Computed values

hydroxylated monoclinic HfO₂(-111) surface (2.3 terminal OH/nm², 2.3 bridging OH/nm²), C atom (in C5H9O2; bonded to 4 C) of reacted tBuCOOH (split into C5H9O2 (on Hf) and H (on O)), adsorbate coverage of 0.76 per nm² | HSE06 ΔSCF on r²SCAN+rVV10 geometries (remark: not checked against measurements; other products may be lower) | core-level C 1s binding-energy shift (relative to C bonded to 4 C in gaseous tBuCOOH) -0.68 eV
Si(100)-(2×1), with one NH2 and one H on each dimer, and every NH2 on the same side of the row, C atom (in C9H24HfN3; bonded to 3 H and N; one of 3 alike) of the adsorbed product of the step N-H* + Hf(NEtMe)4 → N-Hf(NEtMe)3* + HNEtMe, coverage 0.85 per nm² | r²SCAN ΔSCF on r²SCAN+rVV10 geometries (remark: not checked against measurements; the product may have lower forms) | XPS chemical shift of C 1s referenced to C bonded to 3 H and one N in TEMAHf vapor -1.09 eV | ΔBE_initial-state(C 1s) vs. C bonded to 3 H and N in Hf(NEtMe)4(g) -0.10 eV | relaxation contribution to the C 1s chemical shift, referenced to C bonded to 3 H and one N in the free Hf(NEtMe)4 molecule -0.99 eV
α-cristobalite SiO2(101) with 4.9 single silanols per nm², C atom (in a molecule with no bond to the surface; bonded to H, 2 C and Co; one of 5 alike) of intact adsorbed CoCp(CO)2, coverage 0.61 per nm² | PBEsol ΔSCF on r²SCAN+rVV10 geometries (remark: not checked against measurements) | core-level C 1s binding-energy shift (relative to C bonded to H, 2 C and Co in gaseous CoCp(CO)2) -0.07 eV
a-Al₂O₃ functionalized with OH at 7.2 groups/nm², C atom (in C2H5Zn; bonded to 3 H and C) of reacted ZnEt2 (split into C2H5Zn (on O) and C2H5 (on Al)), adsorbate coverage of 0.45 per nm² | PBEsol ΔSCF on r²SCAN+rVV10 geometries (remark: not checked against measurements; one small patch, and a learned potential made the glass; the surface is metastable, as it has a lower form; other products may be lower) | core-level C 1s binding-energy shift (relative to C bonded to 3 H and C in gaseous ZnEt2) -0.87 eV
Mo(110), with half a layer of O in threefold hollows (2×1), C atom (bonded to 2 H, C and S) of intact adsorbed EtSH, coverage 0.89 per nm² | RPBE ΔSCF on r²SCAN+rVV10 geometries (remark: not checked against measurements; at best metastable, as a reacted form is lower) | core-level C 1s binding-energy shift (relative to C bonded to 2 H, C and S in gaseous EtSH, after adding the adsorbate-free surface's work function) -1.14 eV
p(2×2)-O/Ir(111) (0.25 ML, fcc hollow), C atom (in C4H12NSi; bonded to 3 H and Si; one of 2 alike) of reacted SiMe3(NMe2) (split into C4H12NSi (on Ir and O) and CH3 (on O)), adsorbate coverage of 0.98 per nm² | RPBE ΔSCF on r²SCAN+rVV10 geometries (remark: not checked against measurements; other products may be lower; the hole is probably overscreened in this small cell) | C 1s binding energy plus the adsorbate-free surface's work function, minus the 1s binding energy of C bonded to 3 H and one Si in gas-phase Me3SiNMe2 0.05 eV
Ru(0001) surface with a 1/4 ML p(2×2) oxygen adlayer in hcp hollow sites, C atom (bonded to 3 H and C; one of 3 alike) of intact adsorbed tBuCOOH, adsorbate coverage of 0.99 per nm² | r²SCAN ΔSCF on r²SCAN+rVV10 geometries (remark: not checked against measurements; the hole is probably overscreened in this small cell; a charge-transfer final state, so the main line may lie higher) | core-level C 1s binding-energy shift (relative to C bonded to 3 H and C in gaseous tBuCOOH, after adding the adsorbate-free surface's work function) 0.25 eV | final-state (screening) part of the C 1s shift (relative to C bonded to 3 H and C in gaseous tBuCOOH, after adding the adsorbate-free surface's work function) -0.80 eV
amorphous Si₃N₄ with NH₂ and NH surface densities of 4.3 and 4.3 nm⁻², respectively, C atom (in C2H4; bonded to 2 H and C, and to N of the surface) of reacted C2H4 (inserted into a surface Si-N bond), adsorbate coverage of 0.86 per nm² | PBEsol ΔSCF on r²SCAN+rVV10 geometries (remark: not checked against measurements; one small patch, and a learned potential made the glass; the surface is metastable, as it has a lower form; other products may be lower) | ΔEB(C 1s) relative to C coordinated by 2 H and one C in C₂H₄ gas -1.89 eV